Calculated properties

Compound & Space group & System & Theory & Remark & Ionization potential [eV] \\
\hline
lead palladium fluoride PbPdF4 & I4/mcm & (001) facet & r2SCAN & - & 7.08 \\
Cu2InAlO4 & P-3m1 & (10-10) surface & r2SCAN & - & 4.85 \\
zinc-blende BP & - & (110) facet & r²SCAN+rVV10 & - & 5.71 \\
HfTi3O8 & P-1 & (010) surface & r2SCAN & - & 7.76 \\
K2TiTeS2 & Cmcm & (111) facet & r²SCAN+rVV10 & - & 4.48 \\
SiSe & Pnma & (001) facet & r²SCAN+rVV10 & - & 4.95 \\
Gd6WO12 & R-3 & (0001) surface & r2SCAN & - & 5.83 \\
mercury beryllium telluride Hg2BeTe3 & Cmc21 & (100) facet & r²SCAN+rVV10 & - & 5.23 \\
Er3B5O12 & Pmna & (001) surface & r2SCAN & 4f levels left out & 6.05 \\
Ni2TiO4 & Fd-3m & (100) surface & r2SCAN & - & 6.55 \\
strontium gallium oxide Sr3Ga2O6 & I4/mmm & (001) facet & r2SCAN & - & 4.27 \\
ScInTe2 & R-3m & (0001) surface & r²SCAN+rVV10 & - & 3.61 \\
indium niobium oxide InNb3O9 & P21 & (102) facet & r²SCAN+rVV10 & - & 7.27 \\
Al2SeS2 & I41md & (110) surface & r2SCAN & - & 6.04 \\
Y2Ti2O5S2 & I4/mmm & (001) surface & r2SCAN & - & 6.95 \\
copper titanium selenide Cu2TiSe3 & C2/m & (20-1) facet & r2SCAN & - & 5.31 \\
titanite-type CaAlTaO5 & - & (110) facet & r2SCAN & - & 6.55 \\
Ca2LaCuF8 & I4/mmm & (112) surface & r2SCAN & - & 3.94 \\
K2NiF4-type CaNdAlO4 & I4mm & (110) facet & r²SCAN+U & 4f levels left out & 6.07 \\
Hg-1212 (Ba2CaCu2HgO6) & - & (101) facet & r2SCAN & - & 3.68 \\
CrTaO4 & I41md & (100) surface & r²SCAN+rVV10 & - & 6.49 \\
zinc hafnium nitride ZnHfN2 & Pna21 & (110) facet & r2SCAN & - & 4.55 \\
Hf3O3N2 & Cmcm & (110) facet & r²SCAN+rVV10 & - & 5.61 \\
AgCu2SbS4 & I-42m & (001) facet & r2SCAN & - & 5.25 \\
sodium gold phosphide NaAuP & Cmce & (010) facet & r²SCAN+rVV10 & - & 3.74 \\
beta-Sr2SiO4 & - & (001) facet & r2SCAN & - & 4.46 \\
copper beryllium gallium sulfide CuBe2GaS4 & I-42m & (102) facet & r2SCAN & - & 5.31 \\
barium copper oxide BaCuO2 & Cmcm & (010) facet & r2SCAN & - & 2.55 \\
K2TiHF7 & P21/m & (001) surface & r²SCAN+U+rVV10 & - & 9.20 \\
B8 MgTe & - & (11-24) facet & r2SCAN & - & 5.28 \\
CuAlTe2 & I-42d & (110) surface & r²SCAN+rVV10 & - & 5.19 \\
La2SeS2 & P-3m1 & (0001) facet & r²SCAN+rVV10 & - & 6.34 \\